Within HSE06, Nb2V3Al (R-3m) is found to have a softest optical mode frequency at q = 0 (negative if unstable) of 146.3 cm-1.
Within r²SCAN, Na2RaSiS4 (I-42m) is found to have a softest optical mode frequency at q = 0 (negative if unstable) of 75.71 cm-1, a mean electronic dielectric constant ε∞ of 3.902, a static refractive index n(0) averaged over directions of 1.975 and a refractive index difference ne − no of 0.046.